First-principles data

* hexagonal PtYP in #187: PBEsol + Boltzmann transport with electron-phonon scattering (remark: the same calculation in r2SCAN missed its lab check on Hall coefficients for a constant mean free path) ordinary low-field Hall coefficient R_H for B ∥ a at 295 K (negative for electrons) -0.936 ×10⁻¹⁰ m³/C, ordinary Hall coefficient R_0 in the low-field limit (T = 295 K, H ∥ c, negative for electrons) 13.5 ×10⁻¹⁰ m³/C, orientation-averaged normal Hall coefficient at 295 K (low field, negative for n-type conduction) 3.89 ×10⁻¹⁰ m³/C, μ_Hall (295 K, e-ph scattering only, from direction-averaged quantities) 13 cm²/Vs
* SrAg2Ge2 in I4/mmm, r2SCAN structure: r2SCAN + spin-orbit coupling + Boltzmann transport with a constant relaxation time (remark: the same calculation in r2SCAN missed its lab check on Hall coefficients for a constant mean free path; a component's sign depends on the scattering that is assumed) ordinary low-field Hall coefficient R_H for B ∥ a at 295 K (negative for electrons) -0.813 ×10⁻¹⁰ m³/C, ordinary Hall coefficient R_0 in the low-field limit (T = 295 K, H ∥ c, negative for electrons) -0.779 ×10⁻¹⁰ m³/C, orientation-averaged normal Hall coefficient at 295 K (low field, negative for n-type conduction) -0.802 ×10⁻¹⁰ m³/C
* AlB2-type Ga2Ba, at the r2SCAN equilibrium geometry: LAK + Boltzmann transport with a constant relaxation time (remark: the same calculation in r2SCAN missed its lab check on Hall coefficients for a constant mean free path; the mean Hall coefficient's sign depends on the scattering that is assumed; so anisotropic that a polycrystal's value can lie far from the mean) ordinary low-field Hall coefficient R_H for B ∥ a at 295 K (negative for electrons) -11.4 ×10⁻¹⁰ m³/C, ordinary Hall coefficient R_0 in the low-field limit (T = 295 K, H ∥ c, negative for electrons) 37.4 ×10⁻¹⁰ m³/C, orientation-averaged normal Hall coefficient at 295 K (low field, negative for n-type conduction) 4.88 ×10⁻¹⁰ m³/C
* cubic Ga2PdLi in #225, at the r2SCAN equilibrium geometry: PBEsol + Boltzmann transport with a constant relaxation time (remark: the same calculation in r2SCAN missed its lab check on Hall coefficients for a constant mean free path) ordinary R_H (295 K, B → 0) 1.18 ×10⁻¹⁰ m³/C
* trigonal Al2SrSi2 in #164, at the r2SCAN equilibrium geometry: r2SCAN + Boltzmann transport with a constant mean free path (remark: this method missed its lab check; the mean Hall coefficient's sign depends on the scattering that is assumed; the bands' parts of the mean Hall coefficient nearly cancel, so unequal scattering could change even its sign; so anisotropic that a polycrystal's value can lie far from the mean) ordinary low-field Hall coefficient R_H for B ∥ a at 295 K (negative for electrons) -37.3 ×10⁻¹⁰ m³/C, ordinary Hall coefficient R_0 in the low-field limit (T = 295 K, H ∥ c, negative for electrons) -28.4 ×10⁻¹⁰ m³/C, orientation-averaged normal Hall coefficient at 295 K (low field, negative for n-type conduction) -34.3 ×10⁻¹⁰ m³/C
* C16 Zr2Ni in I4/mcm, r2SCAN structure: r2SCAN + spin-orbit coupling + Boltzmann transport with a constant relaxation time (remark: the same calculation in r2SCAN missed its lab check on Hall coefficients for a constant mean free path; the mean Hall coefficient's sign depends on the scattering that is assumed) ordinary low-field Hall coefficient R_H for B ∥ a at 295 K (negative for electrons) 1.62 ×10⁻¹⁰ m³/C, ordinary Hall coefficient R_0 in the low-field limit (T = 295 K, H ∥ c, negative for electrons) -4.12 ×10⁻¹⁰ m³/C, orientation-averaged normal Hall coefficient at 295 K (low field, negative for n-type conduction) -0.290 ×10⁻¹⁰ m³/C
* orthorhombic Tl2Mg5 in #72, after r2SCAN structural relaxation, unit cell with c < a < b: HSE06 + Boltzmann transport with a constant mean free path (remark: the same calculation in r2SCAN missed its lab check) ordinary low-field Hall coefficient R_H for B ∥ a at 295 K (negative for electrons) -2.13 ×10⁻¹⁰ m³/C, ordinary low-field Hall coefficient R_H for B ∥ b at 295 K (negative for electrons) -1.00 ×10⁻¹⁰ m³/C, ordinary Hall coefficient R_0 in the low-field limit (T = 295 K, H ∥ c, negative for electrons) 0.603 ×10⁻¹⁰ m³/C, orientation-averaged normal Hall coefficient at 295 K (low field, negative for n-type conduction) -0.842 ×10⁻¹⁰ m³/C
* tetragonal Ir5TiMg2B2 in #127, at the r2SCAN equilibrium geometry: HSE06 + Boltzmann transport with a constant mean free path (remark: the same calculation in r2SCAN missed its lab check; the mean Hall coefficient's sign depends on the scattering that is assumed; so anisotropic that a polycrystal's value can lie far from the mean) ordinary low-field Hall coefficient R_H for B ∥ a at 295 K (negative for electrons) 6.65 ×10⁻¹⁰ m³/C, ordinary Hall coefficient R_0 in the low-field limit (T = 295 K, H ∥ c, negative for electrons) -9.78 ×10⁻¹⁰ m³/C, orientation-averaged normal Hall coefficient at 295 K (low field, negative for n-type conduction) 1.17 ×10⁻¹⁰ m³/C